Calculated properties

When IrGe (space group #62) is calculated with DFT-HSE06, the electronic density of states near the Fermi level (within about 0.2 eV) is 0.426 states/eV per atom.

When a (010) slab of NbCo2B2 (space group #36) (14.2 Å film) is calculated with DFT-r2SCAN, the electronic density of states near the Fermi level (within about 0.2 eV) is 0.669 states/eV per atom.

When the (100) surface of ZrMnGe2 (space group P4/nmm) (11.2 Å film) is calculated with r²SCAN+rVV10, the electronic density of states near the Fermi level (within about 0.2 eV) is 0.483 states/eV per atom and the largest on-site spin moment is 3.881 μ_B.

When a (010) slab of SrAuSbSe3 (space group #11) (4.0 Å film) is calculated with rMS-RPBEl (remark: doubtful), the electronic density of states near the Fermi level (within about 0.2 eV) is 0.195 states/eV per atom.

We ran r²SCAN+SOC on HfAuIn (space group #139) and found that its electronic density of states near the Fermi level (within about 0.2 eV) is 0.255 states/eV per atom.

We ran DFT-HSE06 on the (11-20) surface of Mg2Ti4CN (space group P-3m1) (4.6 Å film) and found that its electronic density of states near the Fermi level (within about 0.2 eV) is 0.592 states/eV per atom.

When TiNiCu2 (space group #129) is calculated with DFT-HSE06, the electronic density of states near the Fermi level (within about 0.2 eV) is 0.339 states/eV per atom.

We ran SOGGA on a thin (100)-oriented layer of BaCoSi2 (about 10 Å thick (on the ordered crystal's own axes), with La for the outermost Ba) and found that its electronic density of states near the Fermi level (within about 0.2 eV) is 0.859 states/eV per atom.

We ran DFT-HSE06 on the (11-20) surface of RbPdF6 (space group R-3m) (11.6 Å film) (remark: doubtful: the cells may be in different spin or electronic states, so their differences needn't come from the stated change) and found that its electronic density of states near the Fermi level (within about 0.2 eV) is 0.442 states/eV per atom.

When a thin (110)-oriented layer of ZrRhCuIn (about 9 Å thick) is calculated with DFT (LDA), the electronic density of states near the Fermi level (within about 0.2 eV) is 0.697 states/eV per atom.

We ran SG4 on the (001) surface of Au6Ag5Cu (space group Immm) (18.2 Å film) and found that its electronic density of states near the Fermi level (within about 0.2 eV) is 0.317 states/eV per atom.

We ran r²SCAN+SOC on a (010) slab of NbCuSn (space group #62) (7.8 Å film) and found that its electronic density of states near the Fermi level (within about 0.2 eV) is 0.508 states/eV per atom.

When a (110) slab of Hf2Zr2TiN5 (space group #107) (9.0 Å film) is calculated with vdW-DF-cx, the electronic density of states near the Fermi level (within about 0.2 eV) is 0.411 states/eV per atom.

We ran DFT-r2SCAN on the (010) surface of PtSn2 (space group P21/c) (13.1 Å film) and found that its electronic density of states near the Fermi level (within about 0.2 eV) is 0.391 states/eV per atom.

When HoPd2Si2 (space group #139) is calculated with DFT-PBEsol (remark: doubtful), the electronic density of states near the Fermi level (within about 0.2 eV) is 3.807 states/eV per atom and the spin polarisation in the vicinity of the Fermi level is -85.29 %.

When TiNbMnRu (space group P4mm) is calculated with MVS, the electronic density of states near the Fermi level (within about 0.2 eV) is 0.260 states/eV per atom.

We ran DFT-r2SCAN on a (110) slab of Mg2Sc3Ni2 (space group #65) (7.2 Å film) and found that its electronic density of states near the Fermi level (within about 0.2 eV) is 0.998 states/eV per atom, its spin polarisation in the vicinity of the Fermi level is 7.79 % and its largest on-site spin moment is 0.503 μ_B.

We ran MS-PBEl on a (11-20) slab of TiMoC (space group #160) (9.1 Å film) (remark: doubtful: the cells may differ in a second way, such as a distortion that only some of them made, so their differences needn't come from the stated change) and found that its electronic density of states near the Fermi level (within about 0.2 eV) is 0.715 states/eV per atom.

When ScAuAg (space group #129) is calculated with r²SCAN+SOC, the electronic density of states near the Fermi level (within about 0.2 eV) is 0.311 states/eV per atom.

We ran DFT (LDA) on a (100) slab of FePt3 (space group #139) (3.9 Å film) and found that its electronic density of states near the Fermi level (within about 0.2 eV) is 1.257 states/eV per atom, its spin polarisation in the vicinity of the Fermi level is -39.57 % and its largest on-site spin moment is 3.304 μ_B.

When a (111) film of YbSn3 (about 11 Å thick, with Ge for the outermost Sn) is calculated with DFT-r2SCAN, the electronic density of states near the Fermi level (within about 0.2 eV) is 0.424 states/eV per atom.

We ran DFT-HSE06 on a (001) slab of Hf2BN (space group #63) (9.5 Å film) and found that its electronic density of states near the Fermi level (within about 0.2 eV) is 0.350 states/eV per atom.

When a (100) slab of Y3Pt2Ni (space group #11) (10.9 Å film) is calculated with HISS, the electronic density of states near the Fermi level (within about 0.2 eV) is 0.518 states/eV per atom.

When a thin (10-10)-oriented layer of FeB2 (about 10 Å thick, with Co for the outermost Fe) is calculated with DFT (LDA), the electronic density of states near the Fermi level (within about 0.2 eV) is 0.486 states/eV per atom.

We ran r²SCAN+rVV10 on Zr5Fe4Co (space group #123) and found that its electronic density of states near the Fermi level (within about 0.2 eV) is 0.797 states/eV per atom, its spin polarisation in the vicinity of the Fermi level is -23.55 % and its largest on-site spin moment is 1.836 μ_B.

When a (110) slab of AuAg4Zn4 (space group #139) (6.2 Å film) is calculated with DFT-PBEsol, the electronic density of states near the Fermi level (within about 0.2 eV) is 0.356 states/eV per atom.

When a (100) slab of AuCu5 (space group #65) (7.3 Å film) is calculated with rMS-RPBEl (remark: doubtful: the k-mesh, or the interpolation on it, may be too coarse), the electronic density of states near the Fermi level (within about 0.2 eV) is 0.435 states/eV per atom.

We ran DFT-r2SCAN on a (010) film of MnFe6Al5 (about 12 Å thick ({110} on the underlying cubic axes), with Sn for the outermost Al) and found that its electronic density of states near the Fermi level (within about 0.2 eV) is 0.883 states/eV per atom, its spin polarisation in the vicinity of the Fermi level is -33.63 % and its largest on-site spin moment is 2.821 μ_B.

When CaMgAu4In2 (space group #166) is calculated with DFT-r2SCAN, the electronic density of states near the Fermi level (within about 0.2 eV) is 0.295 states/eV per atom.

We ran v2-sregTM on PtTa2S4Se2 (space group #12) and found that its electronic density of states near the Fermi level (within about 0.2 eV) is 0.163 states/eV per atom.

We ran SCAN+rVV10 on Ti2Ru3Ni2Al3 (space group #12) and found that its electronic density of states near the Fermi level (within about 0.2 eV) is 0.536 states/eV per atom.

When a (100) slab of TiPdNiAu (space group #119) (9.6 Å film) is calculated with r²SCAN+rVV10, the electronic density of states near the Fermi level (within about 0.2 eV) is 0.747 states/eV per atom.